Computed values

1. monoclinic Li3Cu2O4 in #12: r²SCAN heat of formation -1.43 eV/atom
2. hexagonal HoPtAs in #194: r²SCAN (remark: 4f levels left out) calculated E_gap 0.00 eV
3. trigonal MgAl2Ge2 in #164: r²SCAN shear modulus 40 GPa, Young's modulus E 100 GPa
4. tetragonal LiFeO2 in #92: r2SCAN+U mass per unit volume 3.42 g cm⁻³, ΔE vs. competing phases 26 meV atom⁻¹ [measured: LiFeO2 (cubic, Fm-3m): density 4.368 g/cm³ (single crystal)]